First-principles data

## MnTlAs [P4/nmm]
r²SCAN results
crystal density: 7.52 g/cc
decomposition energy ΔEd (compound minus competing phases): -11 meV per atom
E_coh: 3.04 eV/atom
Fermi-level density of states: 0.09 per eV per atom

## W₄Mo₄C₃ [P2/m]
r²SCAN results
crystal density: 13.30 g/cc
decomposition energy ΔEd (compound minus competing phases): 113 meV per atom
E_coh: 7.01 eV/atom
Fermi-level density of states: 0.60 per eV per atom

## Sr₃Mn₂ZnP₄ [P3m1]
r2SCAN+rVV10 results
crystal density: 3.92 g/cc
E_coh: 3.81 eV/atom
Fermi-level density of states: 0.10 per eV per atom

## Ta₂NiOs [P4/nmm]
PBE results
crystal density: 16.53 g/cc
decomposition energy ΔEd (compound minus competing phases): 37 meV per atom
E_coh: 7.66 eV/atom
Fermi-level density of states: 0.57 per eV per atom

## LiMnO₂ [Cm]
r²SCAN results
crystal density: 4.19 g/cc
decomposition energy ΔEd (compound minus competing phases): 20 meV per atom
E_coh: 4.80 eV/atom
measured: LiMnO2 (orthorhombic, Pmmn): density = 4.2 g/cm³

## Mo₄CrGeB₂ [I4/mcm], ISPIN = 1
r²SCAN results
crystal density: 8.94 g/cc
E_coh: 5.58 eV/atom
Fermi-level density of states: 0.657 per eV per atom

## LaCuSiS₄ [I4̄]
r²SCAN results
crystal density: 3.93 g/cc
decomposition energy ΔEd (compound minus competing phases): 36 meV per atom
E_coh: 4.79 eV/atom

## Sr2HfGeO6 [I4/m]
r²SCAN results
crystal density: 7.05 g/cc
decomposition energy ΔEd (compound minus competing phases): 3 meV per atom
E_coh: 6.16 eV/atom